Crystal, Symmetry, System, Method, Remark, Result
wurtzite beryllium monoxide, -, "In(Be) center, defect charge of -1", HSE06, "from a small supercell, whose images affect the defect strongly", distance from In to O (the 3 nearest O) 2.09 Å; stretching force constant between In and O (the 3 nearest O) 11.5 eV/Å²; distance from In to O (the 4th nearest O) 2.33 Å; stretching force constant between In and O (the 4th nearest O) 4.7 eV/Å²
zincite (zinc monoxide), -, "In(Zn) center, defect charge of +1", PBEsol, -, distance from In to O (the 3 nearest O) 2.06 Å; stretching force constant between In and O (the 3 nearest O) 10.5 eV/Å²; distance from In to O (the 4th nearest O) 2.07 Å; stretching force constant between In and O (the 4th nearest O) 9.6 eV/Å²
MgO, Fm-3m, "In on Mg's site, charge +1", PBEsol, -, distance from In to O (the 6 nearest O) 2.14 Å; stretching force constant between In and O (the 6 nearest O) 6.2 eV/Å²
bixbyite diindium trioxide, Ia-3, In site with C2 symmetry, r2SCAN, -, distance from In to O (the 2 nearest O) 2.14 Å; stretching force constant between In and O (the 2 nearest O) 6.1 eV/Å²; distance from In to O (the 3rd to 4th nearest O) 2.21 Å; stretching force constant between In and O (the 3rd to 4th nearest O) 3.6 eV/Å²; distance from In to O (the 5th to 6th nearest O) 2.23 Å; stretching force constant between In and O (the 5th to 6th nearest O) 3.3 eV/Å²